DFT results

formula & symmetry & functional & result \\
\hline
Mn3Te2Se2 & C2/m, no. 12 & DFT-r2SCAN & normalized volume derivative of the magnetic moment, (V/M)(dM/dV) 0.39; K 45.8 GPa \\
SrAlSb (strontium aluminum antimonide) & Pnma, no. 62 & r²SCAN+rVV10 & enthalpy of formation -0.74 eV/atom \\